formula  method  remark  result
RbAu(110) on a monoclinic Ga2O3(100) substrate  r2SCAN+rVV10 with HSE06 band edges  -  valence band offset Ev(RbAu) − Ev(Ga2O3) 3.78 eV; conduction band offset Ec(RbAu) − Ec(Ga2O3) -0.212 eV
KNdS2(10-14) on a Te(10-10) substrate  r2SCAN+rVV10 with HSE06 band edges  4f levels left out  valence band offset Ev(KNdS2) − Ev(Te) -1.28 eV; conduction band offset Ec(KNdS2) − Ec(Te) 1.38 eV